1. CaCu3O4 (space group Pm-3n): r²SCAN shear modulus 70.8 GPa, Young's modulus 186 GPa, Poisson ratio 0.32, density 5.74 g/cm³, hydrostatic bulk modulus 168 GPa, universal anisotropy index 0.95
2. BCaIrN (space group No. 129): r²SCAN shear modulus 74.8 GPa, Young's modulus 195 GPa, Poisson ratio 0.31, density 8.10 g/cm³, hydrostatic bulk modulus 167 GPa, universal anisotropy index 0.50
3. MgZr5In3 (space group P63/mcm): r²SCAN shear modulus 54.2 GPa, Young's modulus 137 GPa, Poisson ratio 0.26, density 6.86 g/cm³, hydrostatic bulk modulus 96.8 GPa, universal anisotropy index 0.31
4. Ag$_{3}$La$_{2}$Y (space group No. 123): r²SCAN shear modulus 19.9 GPa, Young's modulus 53.8 GPa, Poisson ratio 0.35, density 7.24 g/cm³, hydrostatic bulk modulus 59.5 GPa, universal anisotropy index 0.53
5. BiPd$_{2}$Te$_{3}$ (space group No. 164): r2SCAN+rVV10 shear modulus 23.4 GPa, Young's modulus 62.4 GPa, Poisson ratio 0.33, density 8.87 g/cm³, hydrostatic bulk modulus 61.3 GPa, universal anisotropy index 2.0
6. AlLa$_{3}$Zn$_{3}$ (space group No. 12): r²SCAN shear modulus 15.7 GPa, Young's modulus 42.6 GPa, Poisson ratio 0.35, density 5.97 g/cm³, hydrostatic bulk modulus 47.3 GPa, universal anisotropy index 7.2
7. Ba$_{2}$Cu$_{5}$LaS$_{6}$ (space group No. 12): r²SCAN shear modulus 30.6 GPa, Young's modulus 77.9 GPa, Poisson ratio 0.27, density 5.25 g/cm³, hydrostatic bulk modulus 56.2 GPa, universal anisotropy index 0.60
8. Ag$_{2}$SiTe$_{3}$ (space group No. 9): r2SCAN+rVV10 shear modulus 11.9 GPa, Young's modulus 32.3 GPa, Poisson ratio 0.36, density 5.84 g/cm³, hydrostatic bulk modulus 35.4 GPa, universal anisotropy index 3.2
9. In$_{2}$MnS$_{2}$Se$_{2}$ (space group No. 5): r2SCAN+rVV10 shear modulus 16.6 GPa, Young's modulus 43.0 GPa, Poisson ratio 0.30, density 4.61 g/cm³, hydrostatic bulk modulus 34.8 GPa, universal anisotropy index 1.4
10. Fe$_{3}$Si$_{4}$ (space group No. 12): r²SCAN shear modulus 80.0 GPa, Young's modulus 202 GPa, Poisson ratio 0.26, density 5.06 g/cm³, hydrostatic bulk modulus 142 GPa, universal anisotropy index 0.66
11. C$_{4}$H$_{6}$O$_{6}$Zn (space group No. 14): r2SCAN+rVV10 shear modulus 23.4 GPa, Young's modulus 59.3 GPa, Poisson ratio 0.27, density 2.42 g/cm³, hydrostatic bulk modulus 31.5 GPa, universal anisotropy index 4.1
12. P$_{3}$SbSn$_{2}$Zn$_{2}$ (space group No. 5): r2SCAN+rVV10 shear modulus 38.3 GPa, Young's modulus 96.7 GPa, Poisson ratio 0.26, density 4.98 g/cm³, hydrostatic bulk modulus 67.8 GPa, universal anisotropy index 0.56